First-principles data

r²SCAN on r²SCAN+rVV10 geometries predicts that a cubic-derived (Fm-3m) HfO₂ (100) film with 6 layers of metal ions and vacuum on both sides (uncovered surfaces, symmetry kept fixed) (remark: not checked against measurements) has a polymorph energy of the bulk from which the slab was cut, measured from the monoclinic (P21/c) bulk of 233.2 meV per cation.